First-principles data

Compound  Case  Method  Lowest Cu–O(L) Wiberg bond order  Highest Wiberg bond order from Cu to the ligand's O  Lowest Cu–OH2 Wiberg bond index  Largest Cu–O(water) Wiberg bond index
aqueous [Cu(NO3)3(H2O)2]⁻  square pyramidal, doublet, ligand bound by 3 O; ligand, in any protonation state: nitrate  ωB97M-V/SMD//B3LYP-D4 with no outer waters  0.19  0.21  0.07  0.20